Formula; Space group; System; Theory; net spin within the atom's Voronoi cell [electrons]
beta-Ga2O3; C2/m; F on O's site next to Li on Ga's site, charge +1, spin 1, on the Ga site with 4 O at a mean 1.84 Å and the O site with 3 Ga at a mean 1.91 Å, about Cs symmetry, nucleus: Ga with 6 O at 1.93 to 2.07 Å, 2.01 Å from the atom with the most spin, mean of 2 alike; PBEsol on HSE06 geometries; -0.005